intermetallic MgScPd4Sn2 (R-3m, #166), (11-20) surface, 6.8 Å thick film by r2SCAN+SOC => WF 4.27 eV
Zr3GaO (zirconium gallium oxide) (Cmcm, #63), neutral Ga antisite on the Zr site (15-fold site), 30-atom supercell by r²SCAN => maximum host-atom displacement 0.285 Å
Ba2CuO4 (barium copper oxide) (I4/mmm, #139), neutral missing O atom (next to 1 Cu), supercell size: 35 atoms, reference: pure elements by HSE06 (remark: doubtful: it includes the strain energy of another functional's geometry) => formation enthalpy -0.15 eV
Hf3Zr6N (hafnium zirconium nitride) (Cmc2_1, #36), (110) surface, 8.3 Å thick film by r2SCAN+SOC => computed Eg 0.00 eV
Sr8Ag (I4/mmm) by PBEsol => mean density of states in a window of roughly ±0.2 eV centred on EF 1.019 states/eV per atom, VRH shear modulus G 7.94 GPa, modulus of elasticity (Hill average) 19.83 GPa, elastic constant C11 16.16 GPa, elastic constant C12 10.17 GPa, elastic constant C13 11.21 GPa
SnSi2Ge3 (Pm, #6), substitutional Ga impurity at the Si site (site 4 of 4), 25% Ga doping by HSE06 => computed electronic gap between occupied and empty levels 0.000 eV
Zr2CuGe4 (zirconium copper germanide) (Cmcm, #63), substitutional Si impurity at the Ge site (site 3 of 4), 6.25% Si doping by LDA => mean density of states in a window of roughly ±0.4 eV centred on EF 0.324 states/eV per atom
LaScTiIr2 (I-4m2), (100) surface, 4.3 Å film by PBEsol+DMFT => long-time d-shell moment in the paramagnet (maximum over sites) 0.188 μB, instantaneous d-shell moment (maximum over sites) 1.581 μB, effective mass enhancement 1.091
Al3AsSb2 (P6_3mc, #186), neutral native Sb interstitial, 48-atom supercell by r2SCAN+D4 (remark: doubtful: the moment doesn't fit the electron count, so bands are partly filled on this k-mesh) => total spin moment per cell 0.778 μB, largest local spin magnetic moment μ_spin 0.067 μB
In4GaP5 (I-4m2), (100) surface, 8.2 Å film by PBEsol => computed smallest valence-to-conduction band gap at the same k-point 1.237 eV; vs expt.: bulk Ga0.2In0.8P (alloy, F-43m): band gap = 1.54 eV (single crystal, 300 K, direct, absorption)
Zr3Ir2NiZn2Ga (Cm), Hf substituting for Zr (site 1 of 2), 1 in 9 by vdW-DF3-opt1 (remark: doubtful: it includes the strain energy of another functional's geometry) => substitution energy E_sub 0.00 eV
Pb3Hf2SnO9 (lead hafnium tin oxide) (P3m1, #156), substitutional Au impurity at the Pb site (site 3 of 3), substitution level 1/9 by HSE12s (remark: doubtful) => computed widest gap in the density of states around EF 2.372 eV
AlSiO3 (P-31m, #162) by HISS => computed Eg 7.60 eV
Mg2PbF6 (P-31m), (10-11) surface, 10.3 Å film by r²SCAN => electron affinity (EA) 2.33 eV
GaAl2PSb2 (Cm, #8) by WC (remark: doubtful: it includes the strain energy of another functional's geometry) => E_form -0.24 eV atom⁻¹
Ti2NiAs (titanium nickel arsenide) (P2_1/m, #11), (001) surface, 13.1 Å thick film by r²SCAN => WF 3.34 eV
CaMgP (calcium magnesium phosphide) (I4/mmm, #139), substitutional Pb impurity at the Mg site, substitution level 1/10 by vdW-DF3-opt2 (remark: doubtful: it includes the strain energy of another functional's geometry) => substitution energy E_sub 1.33 eV
TaCoNi2 (I-4m2) by r²SCAN => mean density of states in a window of roughly ±0.2 eV centred on EF 0.819 states/eV per atom, mean magnitude of the group velocity on the Fermi surface 2.493 10⁵ m/s
intermetallic Pd6CuGa (P4/mmm, #123), neutral missing Cu atom, supercell size: 32 atoms, reference: pure elements by r²SCAN => formation enthalpy 1.45 eV
Ga3As2Sb (Cmc21), (110) surface, 12.1 Å film by LDA (remark: doubtful: it includes the strain energy of another functional's geometry) => surface energy γ 0.62 J/m^2
Ga2Al3N4P (R3m, #160), substitutional As impurity at the N site (site 3 of 4), substitution level 1/12 by r²SCAN => substitution energy E_sub 2.36 eV
Ni3PtAg2Cu2Al8 (Fmm2) by EAM (force field) => bulk modulus K 92 GPa
sanguite (KCuCl3), (010) surface, 13.7 Å thick film by PBEsol+D3(BJ) (remark: not the ground state; doubtful) => VBM depth below vacuum 5.16 eV
intermetallic Ag3Ga2Al6 (R-3m, #166) by r2SCAN+SOC (remark: doubtful) => mean density of states in a window of roughly ±0.4 eV centred on EF 0.315 states/eV per atom
Sr2Ca2Mg (I4/mmm), (110) surface, 5.9 Å film by PBEsol => surface energy γ 0.47 J/m^2
ordered CdS0.4Te0.6 (Imm2, #44) by r²SCAN => V/N 30.9 A^3/atom
intermetallic Ru5Rh4Pt (Pm, #6), neutral Ru antisite on the Rh site (next to 2 Pt, 4 Rh and 6 Ru), supercell size: 40 atoms, reference: pure elements by r²SCAN => formation enthalpy -0.10 eV
intermetallic La6AgGa (C2/m, #12), substitutional Cu impurity at the Ag site, substitution level 1/4 by rev-vdW-DF2 => mean density of states in a window of roughly ±0.4 eV centred on EF 1.093 states/eV per atom
Sr2TiGaO6 (strontium titanium gallium oxide) (Fm-3m, #225) by PBEsol => mean density of states in a window of roughly ±0.4 eV centred on EF 0.581 states/eV per atom
K2CdO2 (Pbcn), (010) surface, 6.1 Å film by r²SCAN => surface energy γ 0.71 J/m^2
intermetallic TiPt8 (I4/mmm, #139), (100) surface, 16.6 Å thick film by LDA (remark: doubtful: it includes the strain energy of another functional's geometry) => surface energy γ 2.91 J/m^2
δ-AuSn (P6_3/mmc, #194) by BEEF-vdW => mean density of states in a window of roughly ±0.4 eV centred on EF 0.332 states/eV per atom